Calculated properties

Crystal & Symmetry & Method & Lowest optical phonon at the zone centre (negative if imaginary) [cm⁻¹] \\
\hline
Co$_2$AuCu & P4/mmm & DFT-r2SCAN & 115.8 \\